With RPBE, we obtain for Ru at the Σ17 (410)[001] symmetric tilt grain boundary in fcc Cu (one solute atom per 0.79 nm²) (remark: the same calculation in r2SCAN missed its lab check) a segregation energy at the most stable site, relative to a substitutional site in bulk Cu (negative = favorable segregation) of -0.04 eV.